DFT results

Crystal & Symmetry & System & Theory & Remark & Result \\
\hline
baddeleyite-type hafnium dioxide & - & oxygen divacancy (V_O–V_O), lowest formation energy configuration for each q & DD-r2SCAN & the pair may not be bound; not checked against measurements & relaxation volume for q = +4, EF at the VBM 4.5 Å3; relaxation volume for q = +4, EF at the CBM 9.5 Å3; change in formation energy per unit tensile biaxial strain in the (001) plane for charge state +4 with the Fermi level at the valence band maximum 32 meV/%; slope of defect formation energy vs. tensile strain, uniaxial stress along [100], charge +4, Fermi level at the valence band edge 83 meV/% \\
B2 NiAl & Pm-3m & Ta on Ni's site & r2SCAN & not checked against measurements & trace of the relaxation volume tensor 12.3 Å3; dE_f/dε for biaxial strain in the (001) plane, tension positive -98 meV/%; strain coefficient of the formation energy for uniaxial stress along [100], tension positive -30 meV/% \\
wurtzite AlN & P63mc & Cl on N's site, in its lowest form at each charge & HSE06 & not checked against measurements & relaxation volume for q = +2, EF at the VBM 11.8 Å3; relaxation volume for q = +2, EF at the CBM 25.8 Å3; change in formation energy per unit tensile biaxial strain in the (001) plane for charge state +2 with the Fermi level at the valence band maximum -61 meV/%; slope of defect formation energy vs. tensile strain, uniaxial stress along [100], charge +2, Fermi level at the valence band edge -22 meV/% \\
α-quartz SiO2 & P3221 & B on Si's site next to C on Si's site, in its lowest form at each charge & HSE06 & the pair may not be bound; not checked against measurements & relaxation volume for q = -1, EF at the VBM -53.7 Å3; relaxation volume for q = -1, EF at the CBM -70.5 Å3; change in formation energy per unit tensile biaxial strain in the (001) plane for charge state -1 with the Fermi level at the valence band maximum 180 meV/%; strain sensitivity of the defect formation energy under [100] uniaxial tensile stress, signed minimum over orientations (q = -1, Fermi level at VBM) 61 meV/%; upper limit over orientations of the formation energy vs. tensile strain slope, uniaxial stress along [100], charge -1, Fermi energy at the valence band edge 116 meV/% \\
Rh & Fm-3m & Zn on Rh's site & RPBE & the same calculation in PBEsol missed its lab check & trace of the relaxation volume tensor 0.2 Å3; dE_f/dε for biaxial strain in the (111) plane, tension positive -4 meV/%; strain coefficient of the formation energy for uniaxial stress along [100], tension positive -1 meV/% \\
4H-silicon carbide & - & defect pair of substitutional boron on the carbon site and substitutional nitrogen on the carbon site (B_C–N_C), lowest formation energy configuration for each q & r2SCAN & not checked against measurements & relaxation volume for q = +1, EF at the VBM 2.1 Å3; relaxation volume for q = +1, EF at the CBM 2.5 Å3; change in formation energy per unit tensile biaxial strain in the (001) plane for charge state +1 with the Fermi level at the valence band maximum -57 meV/%; strain sensitivity of the defect formation energy under [100] uniaxial tensile stress, signed minimum over orientations (q = +1, Fermi level at VBM) -51 meV/%; upper limit over orientations of the formation energy vs. tensile strain slope, uniaxial stress along [100], charge +1, Fermi energy at the valence band edge 34 meV/% \\
rock salt magnesia & - & substitutional yttrium on the magnesium site (Y_Mg), lowest formation energy configuration for each q & HSE06 & not checked against measurements & relaxation volume for q = +1, EF at the VBM 12.5 Å3; relaxation volume for q = +1, EF at the CBM 22.9 Å3; change in formation energy per unit tensile biaxial strain in the (001) plane for charge state +1 with the Fermi level at the valence band maximum -178 meV/%; slope of defect formation energy vs. tensile strain, uniaxial stress along [110], charge +1, Fermi level at the valence band edge -85 meV/% \\
rhodium silicide & Pnma & oxygen interstitial (O_i), most favorable position, O surrounded by 3 Si and 1 Rh atoms & r2SCAN & rough, from a coarse k-mesh & trace of the relaxation volume tensor 9.8 Å3 \\
hafnon (hafnium orthosilicate) & - & vacancy on the hafnium sublattice (V_Hf), lowest formation energy configuration for each q & DD-r2SCAN & not checked against measurements & relaxation volume of the defect with charge 0 2.3 Å3; rate of change of formation energy with (001) in-plane biaxial tensile strain at charge 0 23 meV/%; strain derivative of the defect formation energy under uniaxial tension along [100], charge state 0 11 meV/% \\
θ-tantalum mononitride & P-6m2 & substitutional ruthenium on the tantalum site (Ru_Ta) & RPBE & not checked against measurements & trace of the relaxation volume tensor -0.3 Å3; dE_f/dε for biaxial strain in the (001) plane, tension positive -60 meV/%; strain derivative of the defect formation energy for uniaxial stress along [100] (tensile strain positive), minimum over defect orientations -45 meV/%; strain derivative of the defect formation energy for uniaxial stress along [100] (tensile strain positive), maximum over defect orientations 26 meV/% \\
alpha-aluminium oxide & R-3c & defect pair of substitutional carbon on the oxygen site and a vacancy on the oxygen sublattice (C_O–V_O), minimum-energy geometry along the jump path & HSE06 & a rival form or path lies close; not checked against measurements & relaxation volume for q = -2, EF at the VBM 10.2 Å3; relaxation volume for q = -2, EF at the CBM -6.2 Å3 \\
monoclinic zirconium oxide & P2_1/c & substitutional platinum on the zirconium site (Pt_Zr), lowest formation energy configuration for each q & DD-r2SCAN & not checked against measurements & relaxation volume of the defect with charge 0 -0.3 Å3; rate of change of formation energy with (001) in-plane biaxial tensile strain at charge 0 101 meV/%; strain derivative of the defect formation energy under uniaxial tension along [100], charge state 0 -12 meV/% \\
sinoite (disilicon dinitride oxide) & - & oxygen divacancy (V_O–V_O), lowest formation energy configuration for each q & DD-r2SCAN & not checked against measurements & relaxation volume of the defect with charge 0 -17.9 Å3; rate of change of formation energy with (001) in-plane biaxial tensile strain at charge 0 466 meV/%; strain derivative of the defect formation energy under uniaxial tension along [100], charge state 0 337 meV/% \\
germanium & Fd-3m & As substituting for Ge at an intrinsic stacking fault (ISF) on (111), q = 0, including its carrier, as in heavily doped material & r2SCAN (VASP) & - & relaxation volume at a bulk-like site far from the fault plane 8.3 Å3 \\
fcc Ir & Fm-3m & Mn on Ir's site & RPBE & the same calculation in PBEsol missed its lab check & trace of the relaxation volume tensor -1.6 Å3; dE_f/dε for biaxial strain in the (111) plane, tension positive 51 meV/%; strain coefficient of the formation energy for uniaxial stress along [100], tension positive 15 meV/% \\
beta-silicon nitride & P6_3/m & silver interstitial (Ag_i), minimum-energy geometry along the jump path & PBEsol & not checked against measurements & relaxation volume of the defect with charge 0 4.5 Å3 \\
diamond cubic Si & Fd-3m & vacancy of Si next to a vacancy of Si, in its lowest form at each charge & HSE06 & the spin is unsure & relaxation volume of the defect with charge 0 -28.5 Å3; minimum dE_f/dε over defect orientations for biaxial tensile strain in the (001) plane, charge state 0 112 meV/%; maximum dE_f/dε over defect orientations for biaxial tensile strain in the (001) plane, charge state 0 434 meV/%; strain derivative of the defect formation energy for uniaxial stress along [110] (tensile strain positive), charge state 0, minimum over defect orientations 10 meV/%; dE_f/dε for uniaxial stress ∥ [110] (ε > 0 in tension, q = 0, max. over orientations) 395 meV/% \\
hexagonal La2O3 & P-3m1 & Si on La's site next to a vacancy of O, in its lowest form at each charge & DD-r2SCAN & not checked against measurements & relaxation volume for q = +3, EF at the VBM 0.3 Å3; relaxation volume for q = +3, EF at the CBM 1.7 Å3; change in formation energy per unit tensile biaxial strain in the (001) plane for charge state +3 with the Fermi level at the valence band maximum 274 meV/%; strain sensitivity of the defect formation energy under [100] uniaxial tensile stress, signed minimum over orientations (q = +3, Fermi level at VBM) -18 meV/%; upper limit over orientations of the formation energy vs. tensile strain slope, uniaxial stress along [100], charge +3, Fermi energy at the valence band edge 94 meV/% \\
cobalt disilicide & Fm-3m & substitutional antimony on the silicon site (Sb_Si) & r2SCAN & - & relaxation volume in a 192-site supercell 10.3 Å3; shortest defect–Co distance 2.40 Å; Bader charge on the Sb point-defect atom 0.32 e \\
ZB gallium(III) arsenide & - & defect pair of substitutional boron on the gallium site and a vacancy on the gallium sublattice (B_Ga–V_Ga), minimum-energy geometry along the jump path & PBEsol & the same calculation in r2SCAN missed its lab check & relaxation volume for q = -3, EF at the VBM -38.4 Å3; relaxation volume for q = -3, EF at the CBM -89.8 Å3 \\
AuAl intermetallic & P2_1/m & interstitial gold (Au_i), Au-Al split interstitial on the Al site, lowest-energy configuration found, cell with β = 92° & r2SCAN & - & relaxation volume in a 96-site supercell 22.9 Å3; QTAIM charge of the Au interstitial atom -1.50 e \\
iridium dioxide & P4_2/mnm & fluorine interstitial (F_i), most favorable position, F surrounded by 2 Ir and 6 O atoms & r2SCAN & rough, from a coarse k-mesh & trace of the relaxation volume tensor 2.2 Å3 \\
HZO & Pc & silicon interstitial (Si_i), alloy with ordered site occupancies, in the most stable geometry found along its diffusion pathway & PBEsol & a rival form or path lies close; not checked against measurements & relaxation volume for q = +4, EF at the VBM 16.4 Å3; relaxation volume for q = +4, EF at the CBM 25.4 Å3 \\
zinc blende SiGe & F-43m & substitutional copper on the silicon site (Cu_Si), alloy with ordered site occupancies, energetically preferred defect structure taken separately for each charge & HSE06 & the spin is unsure; not checked against measurements & relaxation volume for q = -1, EF at the VBM -1.8 Å3; relaxation volume for q = -1, EF at the CBM 1.0 Å3; biaxial strain coefficient of the defect formation energy ((001) plane, tensile positive), lowest value over all orientations, charge state -1, Fermi energy at the valence-band edge -126 meV/%; (dE_f/dε_∥)_max over orientations, (001) biaxial strain, tension positive, q = -1, EF = E_VBM 81 meV/%; strain sensitivity of the defect formation energy under [110] uniaxial tensile stress, signed minimum over orientations (q = -1, Fermi level at VBM) -61 meV/%; upper limit over orientations of the formation energy vs. tensile strain slope, uniaxial stress along [110], charge -1, Fermi energy at the valence band edge 39 meV/% \\